Task: estimate the DFT-r2SCAN result for GdCoO3 (R-3c).
Answer: maximum local moment m_max 6.85 μB, saturation magnetization 0.00 T and energy of the lowest non-ferromagnetic order relative to the ferromagnetic state -24 meV per magnetic atom